Calculated properties

bulk body-centred tetragonal (P42/mnm) GaN | r2SCAN on r2SCAN+rVV10 geometries (remark: not checked against measurements) | energy relative to the bulk wurtzite (P63mc) phase 112.8 meV per cation